| Formula | System | Functional | Remark | Initial-state Zn 1s core-level binding energy shift relative to the Zn average in the defect-free film [eV] | Zn 1s binding energy shift in the initial-state approximation, relative to the same atom without the defect [eV] |
|---|---|---|---|---|---|
| low-density non-crystalline InGaZnO4 (mass density 5.53 g/cm³) | Zn atom (bonded to 4 O; to 5 O without the defect; 2.33 Å from the defect) at an O vacancy holding two H (charge +2; as one H on metal and a hydroxyl; the missing O was bonded to 2 In and 2 Zn; nearest metals In at 1.9 Å, In at 2.1 Å, Zn at 2.4 Å, Zn at 3.1 Å and Ga at 3.6 Å) | DFT-r2SCAN | not checked against measurements; a learned potential made the glass; without the cell's charged background, about 0.2 eV higher per unit of positive charge; with the core hole its sign may differ | 0.32 | 0.58 |